Calculated properties

Task: estimate the r2SCAN result for the sodium lithium antimonide Na2LiSb (P63/mmc).
Answer: mean electron effective mass 0.16 electron masses